{"compound": "Ba4SbBr5 (010)", "space_group": "C2/m, No. 12", "system": "thickness t = 7.4 Å", "method": "PET-MAD-S 1.6 (machine-learned potential)", "surface energy per unit area [J/m^2]": 0.4}